First-principles data

According to DFT-PBEsol, HgLiFrS$_{2}$ (space group I$\bar{4}$m2) has an arithmetic mean of the Voigt and Reuss shear moduli of 16.94 GPa, a Hill-averaged Young's modulus of 42.46 GPa, a second-order elastic constant C$_{11}$ of 62.89 GPa and a second-order elastic constant C$_{12}$ of 11.63 GPa.